An F atom (bonded to Ti, and to Hf of the surface; one of 2 alike) of intact adsorbed TiF4 on hydroxylated monoclinic HfO₂(1̄11) surface (2.3 terminal OH/nm², 2.3 bridging OH/nm²) (adsorbate coverage of 0.76 per nm²) was studied in r²SCAN+rVV10, where its d(F–Ti) equals 1.88 Å, its bond length between adsorbate F and surface Hf equals 2.22 Å and its height z (z = 0 at the top heavy atom of the adsorbate-free surface) equals 0.4 Å.